At the LAK on r2SCAN geometries level, an O atom (bonded to 2 Ga and 1 Zn at 1.83 to 2.24 Å) in amorphous In-Ga-Zn-O (In:Ga:Zn = 2:3:1) (undefected host, quenched structure no. 2) (remark: such values missed their lab check; a learned potential made the glass) shows a ¹⁷O C_Q of 4.61 MHz.
At the r2SCAN-D4//ωB97X-D3(BJ) level, the gas-phase dissociative electron attachment e⁻ + BH2(NHtBu) → BH(NHtBu)⁻ + H (remark: not checked against measurements) shows a minimum energy thermochemically required for the reaction at 0 K of 4.46 eV.
According to optB88-vdW//rev-vdW-DF2, the surface step CH₃C(O)O* + O* → CH₂C(O)O* + OH* on the (321) face of molybdenum (remark: not checked against measurements) has an energy of reaction with all species adsorbed separately of 0.63 eV.
At the r2SCAN+rVV10 level, the Cu(100) surface carrying 3.9 adsorbed nitrogen atoms per nm², with no termination before adsorption (A = 1.01 nm² per surface cell) (remark: this method missed its lab check on level shifts) shows a work function Φ of 4.78 eV and a work function change relative to the unmodified surface of 0.18 eV.
At the RPBE//rev-vdW-DF2 level, the reaction Ru(Me-amd)2(CO)2(g) + 1/2 SiH(CH3)3(g) → Ru(s) + 1/2 Si(CH3)3(N(C(CH3)(NCH3))(CH3))(g) + 2 CH3NHCHCH2(g) + 2 CO(g) + 1/2 N2(g) (Me-amd: N,N'-dimethylacetamidinate) (remark: this method missed its lab check, putting depositions too far uphill) shows a reaction energy (electronic) of 1.77 eV, a reaction free energy at 200 °C with each gas at 1 bar of -0.85 eV, a reaction free energy at 300 °C with each gas at 1 bar of -1.36 eV and a reaction free energy at 400 °C with each gas at 1 bar of -1.86 eV.
According to DFT (PBEsol), randomly placed interstitial O atoms in Ti in P63/mmc (3.1 per 100 lattice sites) has an RMS atomic displacement from lattice sites of 0.02 Å, a largest principal strain against the perfect crystal at equal volume (in any cell, uncertain by up to 2 points) of 0.2 % and an average CN (interstitial–Ti) of 6.
According to DFT (r2SCAN), an O atom (bonded to 3 Ga; 2.28 Å from the defect) at an O vacancy holding one H (charge -1; as H on metal; the missing O was bonded to 3 Ga; nearest metals Ga at 1.7 Å, Ga at 1.8 Å, Ga at 2.5 Å, Ga at 3.0 Å and Ga at 3.7 Å) in amorphous Ga₂O₃ (a-Ga₂O₃) (remark: not checked against measurements; a learned potential made the glass; metals trap two of the electrons, and in HSE06 such forms are almost never as stable as charge +1; without the cell's charged background, about 0.2 eV higher per unit of positive charge; with the core hole its sign may differ) has an initial-state ΔBE(O 1s) vs. the O mean in the defect-free film of -0.23 eV and an O 1s BE shift (initial state only, same atom, defective minus pristine) of -0.10 eV.
At the optB88-vdW//rev-vdW-DF2 level, CH3NH2 adsorbed on Al/Rh-terminated RhAl(110) (remark: the same calculation in rev-vdW-DF2 missed its lab check on binding energies) shows a Gibbs adsorption energy within the harmonic approximation at 200 °C and 10 Pa of 0.13 eV, a Gibbs adsorption energy within the harmonic approximation at 300 °C and 10 Pa of 0.38 eV and a Gibbs adsorption energy within the harmonic approximation at 400 °C and 10 Pa of 0.62 eV.
At the rev-vdW-DF2 level, the cyclo[C(CHCH₂)CHCHCHCH] surface species on iridium (211) (remark: this method missed its lab check) shows a formation energy with CH₄(g) and H₂(g) as reference states of 4.50 eV.
At the r2SCAN+rVV10 level, the removal of one surface atom as PtI2(g) on Pt(111) surface carrying 3.7 adsorbed iodine atoms per nm², with no termination before adsorption (A = 0.80 nm² per surface cell) (remark: not checked against measurements; an upper bound) shows a lowest-energy removal cost among the sites examined, any ligands taken off the surface of 6.59 eV.
According to PW6B95-D3(BJ)//ωB97X-D3(BJ), the reaction of Pt(CH₂CHCH₂)₂ with N₂H₄ to form Pt(CH₂CHCH₂)(NH₂NH) and CH₃CHCH₂ in the gas phase (remark: the same calculation in ωB97M-V missed its lab check on transition metals' reaction enthalpies) has a ΔH of reaction at 298 K of 33.7 kJ/mol.
At the ωB97M-V//ωB97X-D3(BJ) level, gaseous RuS (name: ruthenium monosulfide) (remark: not checked against measurements) shows a vertical ionization potential of 8.37 eV, a vertical first electron affinity of 1.63 eV, an adiabatic electron affinity of 1.65 eV and a vertical detachment energy (VDE) of the anion of 1.65 eV.
According to one-shot HSE06 on r2SCAN+rVV10 orbitals and geometries, a free-standing (101) film of 6 cation layers cut from tetragonal (P42/nmc) HfO2 (indexed on a 3.6 × 3.6 × 5.2 Å cell, bare, doped with 1 N for O and 1 F for O per 45 Å² cell, dopants in the outermost cation layer) (remark: the same calculation in r2SCAN+rVV10 missed its lab check; the doped film is only metastable; the doped film is only metastable with the dopants in the middle) has an E_seg relative to the film center (negative favors segregation) of -1.003 eV per N.
At the r2SCAN+rVV10 level, Pca2₁ Hf₀.₅Zr₀.₅O₂ with 6.25% Si on the cation sites (unstressed, one Hf₁₅Zr₁₅Si₂O₆₄ special quasi-random structure, single-domain, long axis labelled 1, positive 3 along the polarization relative to the fluorite parent phase) (remark: not checked against measurements; uncertain, as one strain is very soft) shows a piezoelectric strain coefficient d33 of -3.2 pm/V, a piezoelectric strain coefficient d31 of -6.1 pm/V, a piezoelectric strain coefficient d32 of -1.2 pm/V, a piezoelectric strain coefficient d15 of -14.8 pm/V and a piezoelectric strain coefficient d24 of 9.2 pm/V.
At the r2SCAN on r2SCAN+rVV10 geometries level, a C atom (in C9H24HfN3; bonded to 3 H and N; C-N 1.45 Å) of the adsorbed product of the step O-H* + Hf(NEtMe)4 → O-Hf(NEtMe)3* + HNEtMe on hydroxylated (111) surface of bixbyite-type In₂O₃ with a bridging OH coverage of 3.4 nm⁻² (coverage = 0.56/nm2) (remark: the product may have lower forms) shows a Bader atomic charge q(C) in the electronic ground state of 0.41 e, an atoms-in-molecules (AIM) charge on C with the core vacancy present and its charge counted of -0.73 e and a core-hole-induced increase in the adsorbate's Bader electron count (overestimates CT) of 0.18.
At the r2SCAN+rVV10 level, the fcc Ir(111) / one sheet of h-BN / fcc Ir(111) junction (listed from the bottom up, matched at 13:16:13 surface cells, strained by up to 1.2%, each crystal's close-packed rows turned from the last one's by 14° then 14°, the two leads twinned, taking the sheet's zigzag rows) (remark: the same calculation in r2SCAN missed its lab check; an idealized interface) shows a work of adhesion (between the h-BN and the upper Ir) of 0.63 J/m².
At the r2SCAN+rVV10 level, the reaction Si-H* + Hf(NMe2)4 → Si-Hf(NMe2)3* + HNMe2 (ligand exchange on a hydrogen-ended surface) on Si₀.₅Ge₀.₅(100)-(2×1):H surface (one H per dimer atom) (lateral cell area of 1.22 nm²) (remark: not checked against measurements; one random arrangement of the alloy) shows a reactant adsorption energy (negative if bound) of -0.69 eV, an E(separated products) − E(separated reactants) of -0.15 eV, a reaction energy from separated reactants to adsorbed products, before desorption of -0.47 eV and an energy of desorption of the gaseous product of 0.32 eV.
At the B2GP-PLYP-D3(BJ)//ωB97X-D3(BJ) level, the gas-phase dissociation HfPhCl3 → HfCl3 + Ph (remark: not checked against measurements) shows a bond strength (BDE, 0 K) of 3.99 eV.
At the r2SCAN+rVV10 level, K_Ba substitutional defect at the 180° DW on (100) in tetragonal BaTiO₃ (pseudomorphic to SrTiO₃, q = -1, defect coordinates (0, 0, 0) referred to the non-polar parent structure, defect coverage of one per 65 Å² of wall, planar wall displacement) (remark: not checked against measurements) shows a total barrier to moving the same area of domain wall with no defect present of 0.296 eV.
According to DD-RSH-CAM, In on Ga's site in CuAu-ordered GaAlAs2 in P-4m2 (an ordered alloy) has a nearest-neighbor In-As distance (charge state 0) of 2.59 Å and an off-center displacement of In (charge state 0) of 0.01 Å.
According to rev-vdW-DF2 on r2SCAN+rVV10 geometries, a single Fe atom on free-standing monolayer 1H-MoS₂ doped with O at both S sites of one column (remark: not checked against measurements) has a cross-layer diffusion barrier starting at the landing site of 2.95 eV.
According to binary-encounter-Bethe (BEB) theory on Hartree-Fock orbitals with an ωB97M-V threshold, gaseous Ta(NtBu)Cl (name: (tert-butylimido)chlorotantalum) (remark: not checked against measurements; Hartree-Fock's electronic state may differ from DFT's; spin-contaminated) has a k_ion (Maxwellian electrons, k_BT = 2 eV) of 1.2e-15 m³/s, a k_ion (Maxwellian electrons, k_BT = 3 eV) of 6.6e-15 m³/s, a k_ion (Maxwellian electrons, k_BT = 5 eV) of 3.4e-14 m³/s and a k_ion (Maxwellian electrons, k_BT = 10 eV) of 1.6e-13 m³/s.
According to ωB97X-D3(BJ), the product complex of the gas-phase ligand exchange MoCl4 + AlH3 → MoHCl3 + AlH2Cl (triplet) has an Al-Cl bond distance (bond that forms during the reaction) of 2.10 Å and a Mayer bond order of the Al–Cl bond formed in the reaction of 1.18.
According to hybrid DFT (HSE06), an O vacancy near the interface of amorphous Al2O3 on bixbyite In2O3(001) (0.1 Å into the amorphous Al2O3 from interface 1, total charge +2, reaction: H in the O vacancy + H on a nearby anion → the vacancy + H2) (remark: one path at one site in one model; an end point may not be fully relaxed; may include a change elsewhere in the stack; more than one step, with one saddle converged; the path dips below its end; not checked against measurements) has an E_a,rev of 0.28 eV.